{"formula": "amorphous InGaZnO4 generated with a cooling rate of 270 K/ps", "case": "O atom (of a hydroxyl; neighbours In at 2.15 Å (which has 6 O), In at 2.23 Å (5 O); H at 0.963 Å; 0.96 Å from the defect) at interstitial H (charge -1; as a hydroxyl; nearest metals In at 2.7 Å, In at 2.8 Å, Ga at 3.2 Å, In at 3.5 Å and Zn at 3.5 Å)", "xc": "LAK on r2SCAN geometries", "remark": "such values missed their lab check; a learned potential made the glass; it may ionize in a larger cell; metals trap two of the electrons, and in HSE06 such forms are almost never as stable as charge +1", "quadrupole coupling C_Q of ¹⁷O [MHz]": -7.45, "field-gradient asymmetry η": 0.58}